BC8 C, gallium at a substitutional site, 1/32 substitution
functional: SCAN
net spin moment of the cell: 1 μB
largest spin moment on one atom: 0.229 μB

K₂NiO₂ (I4/mmm), neutral copper interstitial, (001)-oriented, in-plane biaxial strain of -1%, supercell size 25 atoms
functional: PBEsol
net spin moment of the cell: 8.999 μB
largest spin moment on one atom: 1.193 μB

LuAl₃O₆ (R3), neutral lutetium-site vacancy, periodic cell with 40 atoms
functional: r²SCAN+D4
net spin moment of the cell: 3 μB
largest spin moment on one atom: 0.571 μB

GeBiSb₃Se₇ (P3m1), neutral selenium-on-antimony antisite defect (site 3 of 3), periodic cell with 36 atoms
functional: r²SCAN+rVV10
remark: doubtful: the moment doesn't fit the electron count, so bands are partly filled on this k-mesh
net spin moment of the cell: 0.741 μB
largest spin moment on one atom: 0.041 μB